| Crystal | Symmetry | Theory | Result |
|---|---|---|---|
| Fr5NpO6 | C2/m | r²SCAN shifted to the HSE06 gap+SOC | refractive index na at 589 nm 1.95; refractive index nb at 589 nm 1.96; RI (λ = 589 nm, ⊥ ab plane) 1.98 |
| NbNa3S4 | #43 | r²SCAN shifted to the HSE06 gap | refractive index na at 589 nm 2.34; refractive index nb at 589 nm 2.32; refractive index n in the crystallographic c direction at λ = 589 nm 2.36 |
| SrTlLiBr4 | #11 | r²SCAN shifted to the HSE06 gap+SOC | refractive index nb at 589 nm 1.94; n(589 nm) nearly ⊥ bc 1.95; principal index of refraction at λ = 589 nm with vibration direction 6° from c 2.01 |
| Ca2AsP | P-6m2 | r²SCAN+rVV10 shifted to the HSE06 gap | refractive index at 589 nm (E ⊥ c) 2.89; refractive index n in the crystallographic c direction at λ = 589 nm 4.85 |
| Sr2CoCmO6 | #2 | r²SCAN+U shifted to the HSE06 gap | principal refractive index at 589 nm (45° from b) 2.35; n(589 nm) nearly ⊥ bc 3.16; principal index of refraction at λ = 589 nm with vibration direction 45° from c 4.42 |
| InSr2LiBr6 | #146 | r²SCAN+rVV10 shifted to the HSE06 gap | refractive index at 589 nm (E ⊥ c) 1.92; refractive index n in the crystallographic c direction at λ = 589 nm 1.91 |
| HgNaPO4 | #63 | r²SCAN shifted to the HSE06 gap | refractive index na at 589 nm 1.73; refractive index nb at 589 nm 1.81; refractive index n in the crystallographic c direction at λ = 589 nm 1.94 |
| OsNiTi2Sb2 | #122 | r²SCAN shifted to the HSE06 gap | refractive index at 589 nm (E ⊥ c) 5.47; refractive index n in the crystallographic c direction at λ = 589 nm 5.59 |
| UMnNa2Se4 | #10 | r²SCAN shifted to the HSE06 gap | principal index of refraction at λ = 589 nm with vibration direction 29° from c 2.35; n(589 nm) at 10° from the a axis 2.69; refractive index nb at 589 nm 2.74 |
| NpNaI4 | #12 | r²SCAN+rVV10 shifted to the HSE06 gap | n(589 nm) at 3° from the a axis 2.02; principal refractive index at 589 nm (axis nearly normal to the ab plane) 2.12; refractive index nb at 589 nm 2.24 |
| low-temperature PbTl3Br5 | - | r²SCAN+rVV10 shifted to the HSE06 gap | refractive index na at 589 nm 2.43; refractive index nb at 589 nm 2.45; refractive index n in the crystallographic c direction at λ = 589 nm 2.46 |
| BiCeRb2Se4 | #10 | r²SCAN+rVV10 shifted to the HSE06 gap | principal refractive index at 589 nm (axis nearly normal to the ab plane) 2.29; n(589 nm) at 3° from the a axis 2.47; refractive index nb at 589 nm 2.51 |